With ωB97M-V//ωB97X-D3(BJ), we obtain for gaseous SiHMeCl2 (name: dichloro(methyl)silane) (remark: the ion is at best metastable) an adiabatic electron affinity (AEA) of 0.00 eV. Calculations on Co migration by the vacancy mechanism in TaSi2 [P6222] (on Si's site, paired with a vacancy of Si, rich limits set by the pure elements or spontaneous vacancies, ignoring other compounds) with RPBE on r2SCAN geometries (remark: the same calculation in r2SCAN missed its lab check; diffusion in real samples may be far faster) yield a diffusion activation energy at the equilibrium vacancy concentration under Ta-rich conditions of 2.02 eV and a diffusion activation energy at the equilibrium vacancy concentration under Si-rich conditions of 2.69 eV. With transition-state theory on rev-vdW-DF2//r2SCAN+rVV10, we obtain for the reaction [C4H9O3P]H* + Hf(NMe2)4 → [C4H9O3P]Hf(NMe2)3* + HNMe2 (Hf(NMe2)4 = tetrakis(dimethylamido)hafnium) at a full inhibitor layer of butylphosphonic acid (bound by BuPO3H2 + OH* → PC4H10O3* + H2O; 5.6 per nm²) on Cu2O(100) with bridging OH at an areal density of 5.6/nm², standing in for copper's native oxide (in-plane cell area 1.43 nm², pressure of the gas 10 Pa) (remark: not checked against measurements; from a constrained structure, not a true saddle; with estimated vibrations) an Arrhenius activation energy Ea with the adsorbed state as initial state, T = 250 °C of 5.69 eV, a log10 k_fwd (k_fwd in s⁻¹, adsorbed reactant) at 250 °C of -44.9 and a log10 of the reaction probability per surface collision at 250 °C of -60.4. With r2SCAN+rVV10, we obtain for a free-standing Hf0.5Zr0.5O2 slab (parent phase: tetragonal P42/nmc, orientation: (001), cation layers: 6) (orientation referred to a 3.6 Å × 3.6 Å × 5.2 Å cell, cation planes alternately Hf and Zr, peroxide formed by adding 1 O per 26 Å² to each face) (remark: not checked against measurements; rough) a triplet energy relative to the singlet of 3.9 eV.